Computed values

Crystal  Space group  System  Functional  Remark  Result
rhombohedral In<sub>6</sub>GaAs<sub>7</sub>  No. 160  -  SevenNet-0 (machine-learned potential)  -  shear modulus (Hill average) 17.71 GPa; Young's modulus (Hill average) 46.65 GPa; elastic constant C11 69.46 GPa; elastic constant C12 31.54 GPa; elastic constant C13 28.48 GPa; elastic constant C33 66.82 GPa
tetragonal Cr<sub>2</sub>Bi  No. 139  -  DFT (r2SCAN)  doubtful  formation energy 1.03 eV per atom
tetragonal ZnGeO<sub>2</sub>  No. 129  -  MACE-MPA-0 (machine-learned potential)  -  formation energy -1.21 eV per atom
LaIrSi3  I4mm  -  PET-OMat-S (machine-learned potential)  -  lowest optical phonon at the zone centre (negative if imaginary) 111.6 cm⁻¹
ZrNbNi2  Pm  -3.6% uniaxial strain along [010]  SCAN  -  density of states within about 0.2 eV of the Fermi level 0.956 states/eV per atom; mean Fermi velocity 2.504 10⁵ m/s
tetragonal LiAlO<sub>2</sub>  No. 92  -  optB88-vdW  -  electron effective mass 0.48 electron masses
orthorhombic Mn<sub>3</sub>O<sub>4</sub>F<sub>2</sub>  No. 58  -  DFT (r2SCAN)  -  magnetic moment 1.22 μB per atom
L12 Fe3Ni  Pm-3m  on the lattice of Fe3Ga  DFT (PBEsol)  -  magnetic moment 2.09 μB per atom
In2NAs  R3m  -2% biaxial strain in the (0001) plane  PET-OMat-S (machine-learned potential)  -  volume 21.7 Å³ per atom
orthorhombic Ni<sub>2</sub>Te<sub>2</sub>O<sub>9</sub>  No. 43  -  PBE+U  -  largest spin moment on one atom 1.650 μB
hexagonal Al<sub>2</sub>NP  No. 187  -  PET-MAD-S 1.6+D3(BJ) (machine-learned potential)  without LO-TO splitting  highest zone-center phonon 755 cm⁻¹
MnBi<sub>2</sub>S<sub>4</sub>  -  two-dimensional structure, +0.5% biaxial strain in its plane  DFT (PBEsol)  -  electron affinity 4.75 eV
rock-salt RbBr  Fm-3m  +2% biaxial strain in the (001) plane, other dimensions held  PBE+D3(BJ)  -  electron effective mass 0.38 electron masses
monoclinic SnSi<sub>2</sub>  No. 12  -1% uniaxial strain along [001]  GFN1-xTB (tight binding)  -  energy relative to the unstrained cell 0.305 meV/atom; uniaxial stress, positive in tension -0.606 GPa
orthorhombic ordered Sn<sub>0.5</sub>Ge<sub>0.5</sub>O<sub>2</sub>  No. 71  -  DFT (PBE)  -  energy relative to the Cmmm order -1.812 meV/atom
monoclinic Nb<sub>6</sub>CP<sub>5</sub>  No. 10  -  DFT (PBEsol)  -  volume 15.1 Å³ per atom
monoclinic TiWNi<sub>4</sub>  No. 12  +1% biaxial strain in the (010) plane  DFT (PBE)  -  volume 12.5 Å³ per atom
monoclinic Ir<sub>2</sub>PtNiSi<sub>4</sub>  No. 6  -1.2% uniaxial strain along [100]  LAK  -  volume 14.1 Å³ per atom
orthorhombic Co<sub>3</sub>Pd  No. 44  -2.4% biaxial strain in the (010) plane  MEAM (force field)  -  energy relative to the unstrained cell 23.01 meV/atom; mean in-plane stress, positive in tension -13.29 GPa
orthorhombic Ga<sub>3</sub>P<sub>2</sub>As  No. 44  -2.4% uniaxial strain along [001]  DFT (PBE)  -  volume 21.5 Å³ per atom
monoclinic In<sub>3</sub>Al<sub>4</sub>P<sub>5</sub>As<sub>2</sub>  No. 8  -  PET-MAD-S 1.6+D3(BJ) (machine-learned potential)  -  volume 22.9 Å³ per atom
PbSi3C2Ge2  P3m1  -  DFT (PBE)  doubtful: it includes the strain energy of another functional's geometry  formation energy 0.25 eV per atom
zinc blende GaSb  -  -  DFT (PBE)  -  volume 30.0 Å³ per atom
trigonal ordered W<sub>0.125</sub>Mo<sub>0.875</sub>N  No. 156  +1% biaxial strain in the (0001) plane  DFT-LDA  -  density of states within about 0.4 eV of the Fermi level 0.379 states/eV per atom
L12 Fe<sub>3</sub>Ga  -  -  revTPSS  -  magnetic moment 1.75 μB per atom
Na5LiF6  C2/m  -0.5% uniaxial strain along [100]  PET-MAD-S 1.6 (machine-learned potential)  -  volume 11.5 Å³ per atom
trigonal Ga<sub>4</sub>GeTe<sub>7</sub>  No. 164  -  rev-vdW-DF2  -  volume 26.9 Å³ per atom
orthorhombic Co<sub>3</sub>NiSi<sub>8</sub>  No. 65  -2% uniaxial strain along [010]  DFT (PBEsol)  -  longest distance from Co to its first shell of neighbours 2.304 Å; mean transverse strain 0.759 %
trigonal Mg<sub>3</sub>SeTe<sub>2</sub>  No. 156  -  r²SCAN+D3(BJ)  -  theoretical band gap 2.51 eV
orthorhombic PTaO<sub>4</sub>  No. 63  -  r²SCAN+D3(BJ)-ATM  -  bulk modulus 160 GPa
tetragonal ordered Mo<sub>0.5</sub>W<sub>0.5</sub>O<sub>3</sub>  No. 123  -  DFT (PBEsol)  -  volume 13.7 Å³ per atom
theta-TaN  P-6m2  -  AM05  -  elastic constant C33 868.0 GPa; elastic constant C44 255.5 GPa